First-principles data

[DFT (r2SCAN)] In3AlAsSb3 in Pmm2: a = 4.466 Å, unit cell dimension b = 9.000 Å, c-axis length = 6.317 Å
[DFT-PBEsol] Cr₃PdN in R3̄m, #166, Ni substituting for Pd (Ni_Pd), substitution level 1/7: a = 5.344 Å, c-axis length = 6.538 Å, doped-site bond distance d_avg, averaged over the 12 nearest neighbours = 2.586 Å
[DFT (r2SCAN)] Pb2CdSnTe4 in P4mm, Bi substituting for Te (next to 1 Cd, 1 Pb and 4 Sn), 1 in 16: a = 4.534 Å, c-axis length = 12.71 Å, doped-site bond distance d_avg, averaged over the 6 nearest neighbours = 3.187 Å, volumetric strain based on volume per atom = 0.082 %
[DFT-PBEsol] URhAl in P6̄2m, #189, Ru substituting for Rh (Ru_Rh) (next to 6 Al and 3 U), 11.1% Ru-doped: a = 6.684 Å, c-axis length = 4.157 Å, doped-site bond distance d_avg, averaged over the 9 nearest neighbours = 2.682 Å, volumetric strain based on volume per atom = -0.210 %